Calculated properties

(111)-oriented CoSi2 with a bare surface ending in the atomic planes Si, Co, Si, surface Si atom (bonded to 3 Co and 3 Si, and to Ta of the adsorbate; level with the adsorbate-free surface's top heavy atom) beside intact adsorbed TaF5, adsorption density 0.91 nm⁻² / r2SCAN+rVV10 (remark: partly dissociated, with a bond stretched by over 18%) / smallest bond length d(Si–Co): 2.24 angstrom / max. Si-Co bond distance: 2.26 angstrom / smallest bond length d(Si–Si): 2.59 angstrom / longest Si-Si bond distance: 2.60 angstrom / distance from surface Si to the bonded Ta atom of the adsorbate: 3.11 angstrom